First-principles data

Formula, Space group, Functional, Result
Pd3H2, R-3c, r²SCAN, crystallographic density Dx 10.57 g cm⁻³; energy above the convex hull of competing phases 27 meV atom⁻¹; cohesive energy per atom 3.46 eV atom⁻¹; Fermi-level density of states 0.26 per eV per atom
ScGaSiO5, P-1, r²SCAN, crystallographic density Dx 4.25 g cm⁻³; energy above the convex hull of competing phases 63 meV atom⁻¹; cohesive energy per atom 6.17 eV atom⁻¹
Na3Os2Sb5, P-1, r²SCAN, crystallographic density Dx 7.01 g cm⁻³; energy above the convex hull of competing phases 94 meV atom⁻¹; cohesive energy per atom 3.42 eV atom⁻¹; Fermi-level density of states 0.22 per eV per atom
ZrRuO4, P21212, r²SCAN, crystallographic density Dx 6.11 g cm⁻³; energy above the convex hull of competing phases 133 meV atom⁻¹; cohesive energy per atom 6.23 eV atom⁻¹